{"compound": "Mg15PbSn16As16P16", "space_group": "C2, no. 5", "method": "HSEsol", "volume [Å³/atom]": 25.9}